Simulation summary

C<sub>4</sub>H<sub>3</sub>Cl<sub>2</sub>NS (space group P2<sub>1</sub>/c), at 6 GPa
functional: DFT (LDA)
electron effective mass: 1.11 m_0

RbGdSeS (space group P2/m), on the lattice of CsGdSeS
functional: DFT (PBEsol)
average nearest-neighbor distance: 2.977 Å
mean bond length between the Rb site and its 6 nearest neighbours: 3.473 Å